Simulation summary

Formula & Case & Functional & Remark & Result \\
\hline
fluorinated β-Ga2O3(010), with 2.9 terminal F and 8.7 bridging F per nm² & surface Ga atom (bonded to 5 O and F; 2.9 Å below the surface's top heavy atom; one of 4 alike) & r²SCAN ΔSCF on r²SCAN+rVV10 geometries & its lab check passed, but had no case like this; the surface is metastable, as it has a lower form; its calibration, in a metal, may not carry over & Ga 2p3/2 photoelectron peak position on a vacuum-referenced binding-energy scale calibrated with one experimental line 1124.67 eV \\
non-crystalline InGaZnO$_{4}$ carrying 6.9 OH per nm² of surface & surface Ga atom (bonded to 5 O; 4.3 Å below the adsorbate-free surface's top heavy atom) beside intact adsorbed SiF4, surface coverage 0.86 nm⁻² & r²SCAN ΔSCF on r²SCAN+rVV10 geometries & its lab check passed, but had no case like this; one small patch, and a learned potential made the glass; the surface is metastable, as it has a lower form; its calibration, in a metal, may not carry over; a bond of the surface opens & BE(Ga 2p3/2) relative to E$_{vac}$ of the surface prior to adsorption (single-line experimental calibration) 1121.94 eV \\
(0001) surface of GaN with three chlorine atoms for every four outermost gallium atoms & surface Ga atom (bonded to 3 N and Cl; 2.1 Å below the surface's top heavy atom; one of 12 alike) & HSE06 ΔSCF on r²SCAN+rVV10 geometries & its lab check passed, but had no case like this; the slab has an unscreened polarization field; its calibration, in a metal, may not carry over & Ga 2p3/2 photoelectron peak position on a vacuum-referenced binding-energy scale calibrated with one experimental line 1124.02 eV \\
bare GaAs(110) & surface Ga atom (bonded to 3 As, and to O of the adsorbate; 0.5 Å below the adsorbate-free surface's top heavy atom) beside intact adsorbed acetic acid, coverage 0.74 per nm² & HSE06 ΔSCF on r²SCAN+rVV10 geometries & its lab check passed, but had no case like this; its calibration, in a metal, may not carry over & BE(Ga 2p3/2) relative to E$_{vac}$ of the surface prior to adsorption (single-line experimental calibration) 1122.04 eV \\
hydroxylated α-Al$_{2}$O$_{3}$(0001) (15.3 bridging OH/nm²) & Ga atom (bonded to Cl, and to O of the surface) of intact adsorbed GaCl, surface coverage 0.73 nm⁻² & HSE06 ΔSCF on r²SCAN+rVV10 geometries & its lab check passed, but had no case like this; partly dissociated, with a bond stretched by over 18%; its calibration, in a metal, may not carry over & BE(Ga 2p3/2) relative to E$_{vac}$ of the surface prior to adsorption (single-line experimental calibration) 1121.73 eV \\
hydroxylated α-cristobalite SiO$_{2}$(101) (single silanols, 4.9 OH/nm²) & Ga atom (in C2H6Ga; bonded to 2 C, and to 2 O of the surface) of the adsorbed product of the step O-H* + GaMe3 → O-GaMe2* + CH4, surface coverage 0.61 nm⁻² & PBEsol ΔSCF on r²SCAN+rVV10 geometries & its lab check passed, but had no case like this; its calibration, in a metal, may not carry over; the product may have lower forms & BE(Ga 2p3/2) relative to E$_{vac}$ of the surface prior to adsorption (single-line experimental calibration) 1122.81 eV \\
bare Si(100) p(2×2) surface with tilted dimers & Ga atom (bonded to 3 C, and to Si of the surface) of intact adsorbed GaMe3, surface coverage 0.85 nm⁻² & HSE06 ΔSCF on r²SCAN+rVV10 geometries & its lab check passed, but had no case like this; its calibration, in a metal, may not carry over; at best metastable, as a reacted form is lower & BE(Ga 2p3/2) relative to E$_{vac}$ of the surface prior to adsorption (single-line experimental calibration) 1120.09 eV \\